DFT results

When a surface N atom (bonded to 2 H, and to F of the adsorbate; donating an H bond to F, donating an H bond to N; 1.6 Å above the adsorbate-free surface's top heavy atom) beside reacted F2 (split into FH2N (with NH2 from the slab, with no bond to the surface) and F (on Si)) on NH$_2$/NH-terminated β-Si$_3$N$_4$(0001) with 6.0 NH$_2$ nm⁻² and 6.0 NH nm⁻² (coverage 0.67 per nm²) is calculated with r2SCAN on r2SCAN+rVV10 geometries (remark: other products may be lower; less sure, as electrons probably drifted into a level that the hole pulls down), the final-state Bader charge of N, including the core-hole charge is -0.65 e.
When an N atom (bonded to H and 2 C, and to Ti of the surface) of intact adsorbed HNMe2 on clean TiN(100) (coverage 0.86 per nm²) is calculated with r2SCAN on r2SCAN+rVV10 geometries, the ground-state partial charge on N from Bader analysis is -1.19 e.
When an N atom (bonded to N, and to Ir of the surface) of intact adsorbed N2 on bare Ir(111) (coverage 0.98 per nm²) is calculated with r2SCAN on r2SCAN+rVV10 geometries, the ground-state partial charge on N from Bader analysis is -0.51 e, the final-state Bader charge of N, including the core-hole charge is -0.78 e and the change in adsorbate Bader electron population from the ground state to the core-hole state (overestimates electron transfer) is 0.91.
When an N atom (bonded to C and N, and to Ti of the surface) of intact adsorbed benzotriazole on TiSi$_2$(001) (Strukturbericht C54, clean surface) (coverage 0.64 per nm²) is calculated with r2SCAN on r2SCAN+rVV10 geometries (remark: the thin slab distorts; the surface is metastable, as it has a lower form), the ground-state partial charge on N from Bader analysis is -0.90 e, the final-state Bader charge of N, including the core-hole charge is -0.92 e and the change in adsorbate Bader electron population from the ground state to the core-hole state (overestimates electron transfer) is 0.66.
We ran r2SCAN on r2SCAN+rVV10 geometries on an N atom (bonded to 2 C and Mo; one of 2 alike) of gaseous bis(tert-butylimido)bis(dimethylamido)molybdenum (Mo(NtBu)2(NMe2)2) (isolated molecule) and found that its ground-state partial charge on N from Bader analysis is -1.23 e and its final-state Bader charge of N, including the core-hole charge is -1.17 e.
When the ($\mathrm{V_{O}}$ + $\mathrm{N_{O}}$) complex in monoclinic HfO$_2$ [P2$_1$/c] (charge -1, on the O site with 4 Hf at 2.14 to 2.25 Å, atom: N with 4 Hf at 2.08 to 2.19 Å and 2 O at 2.56 to 2.68 Å, part of the defect) is calculated with DFT (r2SCAN), the ground-state q$_{Bader}$(N) is -1.73 e.
We ran r2SCAN on r2SCAN+rVV10 geometries on an N atom (bonded to 2 H and N, and to Si of the surface) of intact adsorbed N2H4 on bare Si(100) in the p(2×2) buckled-dimer reconstruction (coverage 0.85 per nm²) (remark: at best metastable, as a reacted form is lower) and found that its ground-state partial charge on N from Bader analysis is -1.04 e, its final-state Bader charge of N, including the core-hole charge is -1.13 e and its change in adsorbate Bader electron population from the ground state to the core-hole state (overestimates electron transfer) is 0.28.
We ran r2SCAN on r2SCAN+rVV10 geometries on an N atom (bonded to 2 C and Hf) of intact adsorbed Hf(NMe2)4 on clean Ru(0001) (coverage 0.99 per nm²) (remark: the hole is probably overscreened in this small cell; a charge-transfer final state, so the main line may lie higher) and found that its final-state Bader charge of N, including the core-hole charge is -1.19 e and its change in adsorbate Bader electron population from the ground state to the core-hole state (overestimates electron transfer) is 0.72.
We ran r2SCAN on r2SCAN+rVV10 geometries on an N atom (in Cl2H2NZr; bonded to 2 H and Zr; accepting an H bond from O) of the adsorbed product of the step O-ZrCl3* + NH3 → O-ZrCl2(NH2)* + HCl (earlier: ZrCl4 binds at O-H and loses Cl as HCl) on α-cristobalite SiO2(101) with 4.9 single silanols per nm² (coverage 0.61 per nm²) (remark: the product may have lower forms) and found that its ground-state partial charge on N from Bader analysis is -1.41 e, its final-state Bader charge of N, including the core-hole charge is -1.29 e and its change in adsorbate Bader electron population from the ground state to the core-hole state (overestimates electron transfer) is 0.17.
We ran DFT (r2SCAN) on the $\mathrm{Al_{i}}$ defect in wurtzite AlN [P6$_3$mc] (charge -1) and found that its average net Bader charge of 2 nitrogen atoms at a distance of 4.0 Å from the defect centre is -2.40 e and its net atomic charge from Bader analysis for one N atom 4.2 Å from the center of the defect is -2.39 e.
We ran r2SCAN on r2SCAN+rVV10 geometries on an N atom (bonded to 2 C and Ta; one of 3 alike) of intact adsorbed Ta(NMe2)5 on clean RuAl(110) (coverage 1.00 per nm²) (remark: at best metastable, as a reacted form is lower) and found that its ground-state partial charge on N from Bader analysis is -1.22 e, its final-state Bader charge of N, including the core-hole charge is -1.18 e, its change in adsorbate Bader electron population from the ground state to the core-hole state (overestimates electron transfer) is 0.74 and its initial-state ΔBE(N 1s) range across like atoms (max − min) is 0.06 eV.
When Sn on Ga's site next to interstitial N in wurtzite GaN [P63mc] (charge 0, atom: N with 1 N at 1.57 Å, 2 Ga at 1.83 to 2.00 Å and 1 Sn at 2.08 Å, part of the defect) is calculated with DFT (r2SCAN), the ground-state q$_{Bader}$(N) is -1.19 e and the N Bader charge variation ΔQ with respect to the perfect lattice is 0.42 e.